Within HSE06, an O vacancy with added NH near the interface of amorphous HfO2 on amorphous InGaZn4O7 (0.2 Å into the amorphous HfO2 from interface 1) (remark: one site in one model; the defect moves or rebonds away from this site; a lower structure may be missing; the passivant doesn't stay bonded at the defect; includes a wider rearrangement of the stack; not checked against measurements) is found to have an energy released on attaching a gas-phase NH radical with EF midway between the VBM and CBM of amorphous InGaZn4O7 of 2.01 eV.